DFT results

1. the reactant complex of the gas-phase ligand exchange Co(tmeda)Cl2 + SiH2I2 → Co(tmeda)ClI + SiH2ClI, quartet; tmeda: tetramethylethylenediamine: r2SCAN-D4//ωB97X-D3(BJ) (remark: not checked against measurements) enthalpy relative to the separated reactants at 298 K -19.0 kJ/mol
2. Ge, B-Bi pair (B_Ge–Bi_Ge), at the measured lattice, charge 0, atom: B with 3 Ge at 2.13 Å and 1 Bi at 2.41 Å, part of the defect: DFT (r2SCAN) ground-state q_Bader(B) -0.31 e
3. SiH2I2 on wurtzite ZnO(0001) hydroxylated with 5.6 bridging OH per square nanometre, coverage 0.92 per nm², intact: r2SCAN+rVV10 (remark: the slab has an unscreened polarization field; at best metastable, as a reacted form is lower in r2SCAN+rVV10; a bond of the surface opens) slab deformation energy 1.22 eV, adsorbate strain energy (distortion/interaction analysis) 1.55 eV, interaction energy (E_int) of the distorted fragments, adsorbate and surface -4.53 eV, non-local van der Waals contribution to the adsorption energy -0.42 eV, change in vibrational zero-point energy (ZPE) due to adsorption 0.03 eV, highest harmonic wavenumber of the adsorbate 2247 cm⁻¹
4. w-AlN with 6.25% O on the anion sublattice and 2.08% compensating vacancies on the cation sublattice, (0001) film at -3% biaxial strain, Al47N45O3 cell, uniform polarization reversal through the layered hexagonal structure: DFT (PBEsol) (remark: not checked against measurements) polarization switching barrier 610.9 meV per formula unit, reaction energy of polarization switching, E_final − E_initial, without dopant rearrangement 0.0 meV per formula unit
5. amorphous In-Ga-Zn oxide (In:Ga:Zn = 1:4:1), O atom (bonded to 2 Ga and 1 Zn; 3.47 Å from the defect) at interstitial H (charge +1; as a hydroxyl; nearest metals Zn at 2.4 Å, In at 2.7 Å, In at 2.8 Å, Zn at 2.9 Å and Ga at 3.2 Å): LAK on r2SCAN geometries (remark: such values missed their lab check; a learned potential made the glass) ¹⁷O quadrupole coupling C_Q (eQV_zz/h) 4.79 MHz
6. neutral W–O bond hydrolysis in WO2(OH)–OWO2OH (WO3 cluster model) in water, 3 further explicit waters, in pure water, hydrolysis: ωB97M-V/SMD//B3LYP-D4 (remark: this method missed its lab check; the metal has fewer neighbors than in many solids, so may react far more easily than its film; the metal may hold too few waters; ωB97M-V's barriers on metals are below measured ones; forms with a further bridge, which can be much lower, were left out) free energy of activation ΔG_act (25 °C, max. rise from reactants or any prior minimum) 35.4 kJ/mol, common logarithm of the transition-state theory (TST) rate per bond per second in pure water at 25 °C 6.6
7. amorphous In-Ga-O (In:Ga = 2:1) containing one interstitial N2 molecule, at a site beside a void where it rests at charge 0 as an N2 molecule, with N bonded to In at 2.45 Å, and N bonded to no metal, Fermi level at the conduction band minimum, against N2 gas: HSE06 (relaxed in HSE06) (remark: a learned potential made the glass; not checked against measurements; without dispersion; one site in one model) charged-state formation energy (q = 0) 1.00 eV
8. hydroxylated (001) surface of monoclinic HfO2 with 7.6 bridging OH groups per nm², band of the O-H stretch of OH bonded to two Hf and Mo (one mode per cell) at the reacting site before the step O-H* + O-MoO2Cl* → (O)2MoO2* + HCl (earlier: MoO2Cl2 binds at O-H and loses Cl as HCl), 1.1 nm² cell: rev-vdW-DF2 (remark: not checked against measurements) IR intensity per cell from the dynamic dipole normal to the surface 5.4 km/mol
9. Si(100)-(2×1):Cl with one Cl on each dimer atom, etch step (*O)(*Si)(*SiCl)SiCl + Cl(g) → Si-Cl-Si, with the radical bridging the two atoms whose bond has parted (Cl• breaking the Si-Si dimer bond; O inserted in one of its back bonds), 1.18 nm² cell: RPBE//r2SCAN+rVV10 (remark: not checked against measurements; its electronic state is in doubt; without the halogen atom's spin-orbit coupling) ΔE from the separated reactants to the product -0.78 eV
10. Al (space group Fm-3m), dissolved K: PBEsol on r2SCAN geometries (remark: the same calculation in r2SCAN missed its lab check on differences between solutes) equilibrium E_a for diffusion via vacancies, from the ground-state site 0.82 eV
11. (111) surface of nickel with one adatom, reaction Ni* + 2 HCl(g) + PMe3(g) → NiCl2(PMe3)(g) + H2(g) at the added Ni atom (originally bonded to 3 Ni), 1.30 nm² cell: rev-vdW-DF2//r2SCAN+rVV10 (remark: not checked against measurements; a structure isn't fully relaxed; another spin state is close in energy) net reaction energy per atom removed -1.65 eV
12. gas-phase ligand exchange between NbH2Cl3 and SiH4 to form NbH3Cl2 and SiH3Cl: r2SCAN-D4//ωB97X-D3(BJ) (remark: not checked against measurements; a lower saddle may exist) H(TS) − H(separated reactants) at 298 K on the singlet (S = 0) surface 72.4 kJ/mol
13. vacuum-separated Hf0.5Zr0.5O2 (110) slab containing 4 cation planes and constructed from the nonpolar orthorhombic structure (space group Pbcn), indexed on a 5.0 × 5.7 × 5.2 Å cell, Hf and Zr in alternate planes, with 2 H2O taken up on each face per 39 Å² cell: one-shot HSE06 on r2SCAN+rVV10 orbitals and geometries (remark: this method missed its lab check; sensitive to the arrangement of H; the k-mesh can miss a band edge) E_vac − E_VBM(bulk) averaged over both surfaces 8.16 eV
14. amorphous Ga-Zn oxide (Ga:Zn = 1:5), 10 non-hydroxyl O atoms (those within 4 Å of the defect) at interstitial H (charge -1; as a hydroxyl; nearest metals Zn at 2.2 Å, Zn at 2.4 Å, Zn at 2.4 Å, Zn at 2.4 Å and Zn at 2.8 Å): DFT (r2SCAN) (remark: not checked against measurements; a learned potential made the glass; it may ionize in a larger cell; metals trap two of the electrons, and in HSE06 such forms are almost never as stable as charge +1; includes a lasting rearrangement of the glass; without the cell's charged background, about 0.2 eV higher per unit of positive charge) mean initial-state chemical shift in O 1s binding energy with respect to the same sites in the defect-free host -0.08 eV
15. Zr-site-substituted BaZrO3 in the perovskite structure (2 Hf per 8 f.u.), one quasi-random cell, stress-free, space group Cmcm: HSE06 on r2SCAN+rVV10 geometries (remark: not checked against measurements; its symmetry isn't settled) calculated bandgap energy 4.81 eV
16. glassy Hf2Si2O5N2, reaction Si-O + H2 → Si-H + H-O of one molecule with one Si-O bond, at one 1.63 Å bond picked for a low product, with the attacked Si bonded to 1 O and 3 N, and the leaving O to 1 Si and 2 Hf at angles of 123° and 126° to the bond, with the molecule beside it, before it reacts: r2SCAN+rVV10 (remark: a learned potential made the glass) Bader effective charge of the Si being attacked 3.12 e, partial charge (Bader) on the leaving O -1.52 e, q_Bader(attacking H of the molecule) 0.07 e, net Bader charge on the transferring H -0.08 e